First-principles data

crystal  system  theory  result
the second transition state in the aqueous cleavage of the Ti-O bond of Ti(OH)2F-OTi(OH)3 (a cluster model of TiO2) by F⁻  3 further explicit waters, etchant at 1 mol/L, a path on which the metal first binds the new group; at this point: H transfer  B3LYP-D4/C-PCM  Ti-O distance (bond to the leaving group) 1.954 Å; magnitude of the imaginary frequency 694 cm-1
first intermediate in the aqueous cleavage of the Ti-O bond of Ti(OH)3-OSi(OH)3 (a cluster model of a silicate of Ti) by HF2⁻  3 further explicit waters, etchant at 1 mol/L, a path on which the metal first binds the new group; at this point: with the bond whole and a new group other than water on the metal  B3LYP-D4/C-PCM  Ti-O distance (bond to the leaving group) 1.874 Å; Ti-F distance (new bond) 1.872 Å; angle between the new bond and the bond to the leaving group 96 degrees
second intermediate in the aqueous cleavage of the Ti-O bond of Ti(OH)3-OTi(OH)3 (a cluster model of TiO2) by H2O2 (keeping its O-O bond)  3 further explicit waters, etchant at 1 mol/L, a path on which the metal first binds the new group; at this point: with the bond whole and a new group other than water on the metal  B3LYP-D4/C-PCM  Ti-O distance (bond to the leaving group) 1.834 Å
Ti(OH)3-OTi(OH)3 in an aqueous medium  before any attack on the bond shown by the dash  B3LYP-D4/C-PCM  Ti-O distance (bond to the leaving group) 1.803 Å
the second intermediate in the aqueous cleavage of the Ti-O bond of Ti(OH)3-OSi(OH)3 (a cluster model of a silicate of Ti) by HF with H3O⁺  3 further explicit waters, etchant at 1 mol/L, its parts already together, a path on which the metal first binds the new group; at this point: with the bond whole and a new group other than water on the metal  B3LYP-D4/C-PCM  Ti-O distance (bond to the leaving group) 2.074 Å; Ti-F distance (new bond) 1.838 Å; angle between the new bond and the bond to the leaving group 152 degrees
aqueous Ti(OH)3-OSi(OH)3  before any attack on the bond shown by the dash  B3LYP-D4/C-PCM  Ti-O distance (bond to the leaving group) 1.827 Å
first activated complex formed when an aqueous HF2⁻ ion breaks the titanium–oxygen bond of the TiO2 model compound TiF3-OTi(OH)3  3 further explicit waters, etchant at 1 mol/L, a path on which the metal first binds the new group; at this point: Ti-F forms and H transfer  B3LYP-D4/C-PCM  Ti-O distance (bond to the leaving group) 1.760 Å; magnitude of the imaginary frequency 66 cm-1; Ti-F distance (forming bond) 3.206 Å; angle between the forming bond and the bond to the leaving group 173 degrees
first intermediate in the aqueous cleavage of the Ti-O bond of Ti(OH)2F-OTi(OH)3 (a cluster model of TiO2) by H2O2 (keeping its O-O bond)  3 further explicit waters, etchant at 1 mol/L, a path on which the metal first binds the new group; at this point: with the bond whole and a new group other than water on the metal  B3LYP-D4/C-PCM  Ti-O distance (bond to the leaving group) 1.800 Å
second saddle point along the reaction coordinate for Ti–O cleavage by HF2⁻ in water (TiO2 modeled as a Ti(OH)2F-OTi(OH)3 cluster)  3 further explicit waters, etchant at 1 mol/L, a path on which the metal first binds the new group; at this point: Ti-F forms  B3LYP-D4/C-PCM  Ti-O distance (bond to the leaving group) 1.827 Å; magnitude of the imaginary frequency 70 cm-1; Ti-F distance (forming bond) 3.143 Å; angle between the forming bond and the bond to the leaving group 77 degrees